Calculated properties

According to DFT-HSE06, Tb$_{5}$Mn$_{2}$O$_{12}$ in C2/m (remark: 4f levels left out) has a computed band gap E$_{g}$ of 0.19 eV.
According to r²SCAN+U, LiCuMnCl$_{6}$ in P4$_{2}$nm has an electron band mass of 3.10 m₀.
According to r²SCAN+U, CoGa$_{2}$IrO$_{8}$ in Cmmm has a per-atom electron population of the occupied Ir(5d) states of 6.2, a barycentre of the filled part of the Ir 5d band referenced to the Fermi energy of -4.77 eV, a per-atom electron population of the occupied O(2p) states of 4.8 and a barycentre of the filled part of the O 2p band referenced to the Fermi energy of -3.69 eV.
According to DFT-r2SCAN, Sr$_{3}$Ir$_{4}$Zn$_{2}$ in C2/m has a modulus of elasticity in shear of 33.8 GPa, a Young's modulus of elasticity of 90.0 GPa, a Poisson's ratio (μ) of 0.33, a calculated density of 9.52 g/cm^3, a bulk modulus −V(∂P/∂V) of 86.3 GPa and an elastic anisotropy (universal index) of 2.2.